{"compound": "OH-terminated α-cristobalite SiO2(101) with 4.9 single Si-OH groups per nm²", "system": "band of the bend of OH bonded to Si (the higher in wavenumber of 2 such; one mode per cell) at the reacting site after the step Hf-O-H* + InMe3 → Hf-O-InMe2* + CH4 (earlier: HfCl4 binds at O-H and loses Cl as HCl, then H2O replaces the grafted group's Cl with OH, releasing HCl (three times)), 1.6 nm² supercell", "method": "r2SCAN+rVV10", "remark": "not checked against measurements; the product may have lower forms", "infrared intensity per cell for polarization perpendicular to the surface [km/mol]": 110}